Computed values

We ran optB88-vdW on CrCo3S4 (space group P-43m) (+2% biaxial strain in the (001) plane) and found that its elastic strain energy is 5.757 meV/atom and its average of the two in-plane principal stresses (tension taken as positive) is 2.617 GPa.